DFT results

At the r2SCAN with HSE06 band edges level, interstitial Ag in InAl3P4 [P-43m] (an ordered alloy, with the pure elements as reservoirs) (remark: a lower state may be missing; not checked against measurements) shows a midgap formation energy of 1.85 eV and an equilibrium charge state for a mid-gap Fermi level of 1 e.
According to r2SCAN with HSE06 band edges, Li on Ti's site in tetragonal PbTiO3 [P4mm] (with the pure elements as reservoirs) (remark: not checked against measurements) has a midgap formation energy of 5.00 eV and an equilibrium charge state for a mid-gap Fermi level of -3 e.
According to r2SCAN with HSE06 band edges, a Nb substitutional on B in zinc-blende BP [F-43m] (with the pure elements as reservoirs) (remark: not converged with the cell's size; not checked against measurements) has a midgap formation energy of 5.28 eV and an equilibrium charge state for a mid-gap Fermi level of 0.00 e.
According to r2SCAN with HSE06 band edges, an Ir substitutional on Ga in CuAu-I Ga0.5Al0.5As (an ordered alloy, with the pure elements as reservoirs) (remark: not checked against measurements) has a midgap formation energy of 2.61 eV and an equilibrium charge state for a mid-gap Fermi level of 0.00 e.
According to HSE06, Pt at an interstitial site in c-BAs (with the pure elements as reservoirs) (remark: a lower state may be missing; a hybrid suits this metal reservoir poorly; not checked against measurements) has a midgap formation energy of 5.13 eV, an equilibrium charge state for a mid-gap Fermi level of 0.00 e, a formation energy at the VBM for charge state +1 of 4.89 eV and a formation energy at the VBM for charge state 0 of 5.13 eV.
At the HSE06 level, a vanadium substitutional on In in ordered In0.5Al0.5P [P-4m2] (with the pure elements as reservoirs) (remark: a hybrid suits this metal reservoir poorly; not checked against measurements) shows a midgap formation energy of -0.25 eV, an equilibrium charge state for a mid-gap Fermi level of 0.00 e, a formation energy at the VBM for charge state 0 of -0.25 eV and a formation energy at the VBM for charge state -1 of 1.37 eV.
According to r2SCAN with HSE06 band edges, I on As's site in InAl3As4 [P-43m] (an ordered alloy, with the pure elements as reservoirs) (remark: not converged with the cell's size; not checked against measurements) has a midgap formation energy of 1.92 eV and an equilibrium charge state for a mid-gap Fermi level of 2 e.
At the rev-vdW-DF2 with HSE06 band edges level, Pd on Sb's site in stibnite Sb2S3 [Pnma] (on the 4c site with 5 S neighbours at a mean 2.70 Å, with the pure elements as reservoirs) (remark: not checked against measurements) shows a midgap formation energy of 0.99 eV and an equilibrium charge state for a mid-gap Fermi level of -1 e.
At the r2SCAN with HSE06 band edges level, a Sc substitutional on Sr in tausonite (SrTiO3) (with the pure elements as reservoirs) (remark: not checked against measurements) shows a midgap formation energy of -0.85 eV and an equilibrium charge state for a mid-gap Fermi level of 1 e.
According to r2SCAN with HSE06 band edges, interstitial Cr in Al7BN8 [Cm] (an ordered alloy, in the growth that favours it most, with chemical potentials relative to the elements of 0 eV for Cr) (remark: a lower state may be missing; not checked against measurements) has a midgap formation energy of 3.38 eV.
According to HSE06, an Au substitutional on Li in ferroelectric LiNbO3 (with the pure elements as reservoirs) (remark: not checked against measurements) has a midgap formation energy of 5.78 eV, an equilibrium charge state for a mid-gap Fermi level of 0.00 e, a formation energy at the VBM for charge state +4 of -2.86 eV, a formation energy at the VBM for charge state +2 of 0.93 eV and a formation energy at the VBM for charge state 0 of 5.78 eV.
At the rev-vdW-DF2 with HSE06 band edges level, a Be substitutional on Ce in fluorite CeO2 (with the pure elements as reservoirs) (remark: not checked against measurements) shows a midgap formation energy of 8.11 eV and an equilibrium charge state for a mid-gap Fermi level of -2 e.